DFT results

non-crystalline HfF4, reaction Hf(CO)2* + 4 F* → Hf vacancy + HfF4(CO)2(g) at a top Hf atom (originally bonded to 6 F), lateral cell area of 1.39 nm² by r2SCAN+rVV10 (remark: not checked against measurements; a state may be metastable; one site of one small amorphous model) → desorption energy of the volatile etch product 3.04 eV
fluorinated m-ZrO2(-111) with 18.0 F/nm², reaction Zr(NMe2)4* → Zr vacancy + Zr(NMe2)4(g) at a top Zr atom (originally bonded to already come out onto the surface, 6.4 Å from its site, and has 6 F), with surface reconstruction, 1.33 nm² surface cell by ωB97M-V//r2SCAN+rVV10 (remark: not checked against measurements; a state may be metastable; includes a rearrangement of the surface; the surface has many rebuilt forms, and lower ones may exist; the surface is metastable, as it has a lower form) → desorption energy of the volatile etch product 3.67 eV
unmodified α-Al2O3(0001) surface, reaction Al(OCH3)3* + 3 H* (on O) → Al vacancy holding 3 H + Al(OCH3)3(g) at a top Al atom (originally bonded to 3 O), lateral cell area of 1.37 nm² by rev-vdW-DF2//r2SCAN+rVV10 (remark: not checked against measurements) → desorption energy of the volatile etch product 5.82 eV
(-111) surface of β-ZrF4, reaction ZrBr3* + F* → Zr vacancy + ZrFBr3(g) at a top Zr atom (originally bonded to 6 F), lateral cell area of 1.80 nm² by ωB97M-V//r2SCAN+rVV10 (remark: not checked against measurements; a state may be metastable) → desorption energy of the volatile etch product 1.98 eV
(100) HfF4 surface, reaction Hf(C2H5)2* + 2 F* → Hf vacancy + HfF2(C2H5)2(g) at a top Hf atom (originally bonded to 6 F), lateral cell area of 1.52 nm² by HSE06-D3(BJ)//r2SCAN+rVV10 (remark: not checked against measurements) → desorption energy of the volatile etch product 3.05 eV
α-AlF3(01-12) plus one AlF3 unit, reaction AlBr3* → AlBr3(g) at the added Al atom (originally bonded to 5 F), lateral cell area of 1.92 nm² by RPBE//r2SCAN+rVV10 (remark: not checked against measurements; a state may be metastable) → desorption energy of the volatile etch product 0.94 eV
NiCl2(10-14), reaction Ni(CH3CN)* + 2 Cl* → Ni vacancy + NiCl2(CH3CN)(g) at a top Ni atom (originally bonded to 5 Cl), 1.44 nm² cell by ωB97M-V//r2SCAN+rVV10 (remark: not checked against measurements) → desorption energy of the volatile etch product 3.38 eV
fluorinated m-HfO2(-111) with 18.3 F/nm², reaction Hf(acac)* + 3 F* → Hf vacancy + HfF3(acac)(g) at a top Hf atom (originally bonded to already come out onto the surface, 6.3 Å from its site, and has 6 F), with surface reconstruction, 1.31 nm² surface cell by rev-vdW-DF2//r2SCAN+rVV10 (remark: not checked against measurements; the surface has many rebuilt forms, and lower ones may exist; the surface is metastable, as it has a lower form) → desorption energy of the volatile etch product 2.82 eV
fluorinated ZnO(10-10) in the wurtzite structure, 11.9×10¹⁴ F/cm², reaction Zn(PMe3)* + 2 F* → Zn vacancy + ZnF2(PMe3)(g) at a top Zn atom (originally bonded to 4 F and 1 O), lateral cell area of 1.34 nm² by ωB97M-V//r2SCAN+rVV10 (remark: not checked against measurements; a state may be metastable; the surface is metastable, as it has a lower form) → desorption energy of the volatile etch product 2.98 eV
(10-14) MnCl2 surface, reaction Mn(CH3)2* → Mn vacancy + Mn(CH3)2(g) at a top Mn atom (originally bonded to 5 Cl), lateral cell area of 1.58 nm² by rev-vdW-DF2//r2SCAN+rVV10 (remark: not checked against measurements; a state may be metastable) → desorption energy of the volatile etch product 1.53 eV
(01-12) InF3 surface, reaction In(TMEDA)* + 3 F* → In vacancy + InF3(TMEDA)(g) (TMEDA = tetramethylethylenediamine) at a top In atom (originally bonded to 6 F), lateral cell area of 1.17 nm² by RPBE//r2SCAN+rVV10 (remark: not checked against measurements) → desorption energy of the volatile etch product 2.22 eV
ScF3(100) surface at its five-coordinated site, reaction Sc(CO)2* + 3 F* → Sc vacancy + ScF3(CO)2(g) at a top Sc atom (originally bonded to 5 F), lateral cell area of 1.62 nm² by HSE06-D3(BJ)//r2SCAN+rVV10 (remark: not checked against measurements; a state may be metastable; the vacancy's form may be peculiar to r2SCAN+rVV10) → desorption energy of the volatile etch product 4.80 eV
GaF3(01-12) at its fivefold site, reaction Ga(NMe2)2* + F* → Ga vacancy + GaF(NMe2)2(g) at a top Ga atom (originally bonded to 5 F), 2.01 nm² cell by RPBE//r2SCAN+rVV10 (remark: not checked against measurements; a state may be metastable) → desorption energy of the volatile etch product 1.66 eV
(10-14) MgCl2 surface, reaction Mg(C2H5)* + Cl* → Mg vacancy + MgCl(C2H5)(g) at a top Mg atom (originally bonded to 5 Cl), lateral cell area of 1.56 nm² by rev-vdW-DF2//r2SCAN+rVV10 (remark: not checked against measurements) → desorption energy of the volatile etch product 2.52 eV
non-crystalline AlOF, reaction Al(HCOO)* + 2 F* → Al vacancy + AlF2(HCOO)(g) at a top Al atom (originally bonded to 4 F and 2 O), with surface reconstruction, 1.39 nm² surface cell by r2SCAN+rVV10 (remark: not checked against measurements; one site of one small amorphous model) → desorption energy of the volatile etch product 6.01 eV
(100) LiF surface, reaction Li(NMe3)* + F* → Li vacancy + LiF(NMe3)(g) at a top Li atom (originally bonded to 5 F), lateral cell area of 1.18 nm² by ωB97M-V//r2SCAN+rVV10 (remark: not checked against measurements) → desorption energy of the volatile etch product 3.76 eV
bare β-Ga2O3(010), reaction Ga(CH3COO)3* + 3 H* (on O) → Ga vacancy holding 3 H + Ga(CH3COO)3(g) at a top Ga atom (originally bonded to 3 O), 1.37 nm² cell by r2SCAN+rVV10 (remark: not checked against measurements; a state may be metastable; the surface is metastable, as it has a lower form) → desorption energy of the volatile etch product 5.17 eV